First-principles data

| Compound | Space group | Case | Theory | Result |
|---|---|---|---|---|
| As4CdSi2Zn | #17 | - | HSE06 hybrid DFT | atomic volume 22.8 A^3/atom |
| NaAcS2 | P63/mmc | - | r2SCAN meta-GGA | calculated E_gap 2.93 eV |
| cubic Ag2O | Pn-3m | - | r2SCAN meta-GGA | maximum eigenvalue of the hole effective-mass tensor 1.13 m0; VB1–VB2 splitting at the VBM 0.00 eV; minimum energy separation to the next conduction band for states near the CBM 2.23 eV; minimum energy spacing between the highest and second-highest valence bands near the band edge 0.00 eV |
| H2Pd5Sc | #65 | - | phonons alone in r²SCAN, at 300 K | r2SCAN electron mean free path at 300 K 9.2 nm |
| Ca3GeS2Se2 | #8 | - | r2SCAN meta-GGA | lightest principal electron mass 0.12 m0; electron effective mass in the heaviest direction 0.54 m0; conduction-band density of states effective mass 0.29 m0; energy separation to the next conduction band at the CBM 0.44 eV; minimum energy separation to the next conduction band for states near the CBM 0.40 eV; splitting between the spin-up and spin-down conduction band minima 0.00 eV |
| B6U | #221 | - | r2SCAN meta-GGA | atomic volume 9.8 A^3/atom |
| CsCl-type CaPd | Pm-3m | wavelength: 250, thickness: 10 | PBE, for the best-conducting or the mean polarisation | energy of the first plasmon for the polarisation of highest conductivity or averaged over polarisations 9.08 eV |
| AsCrS | #31 | - | r²SCAN+rVV10 | conduction-band density of states effective mass 1.31 m0; lightest principal electron mass 0.48 m0; electron effective mass in the heaviest direction 1.55 m0; energy separation to the next conduction band at the CBM 0.36 eV; hole density-of-states effective mass 0.83 m0; hole effective mass in the lightest direction 0.25 m0 |
| Cu2O4P2Th3 | #166 | - | r2SCAN meta-GGA | atomic volume 16.2 A^3/atom |
| InTcZr2 | #123 | - | phonons alone in r²SCAN, at 300 K | electron λ_mfp(300 K) 12.3 nm |
| Cd3TeO6 | R-3 | - | r2SCAN meta-GGA | atomic volume 13.5 A^3/atom |
| F4MgNa2 | #55 | - | HSE06 hybrid DFT | calculated E_gap 8.92 eV |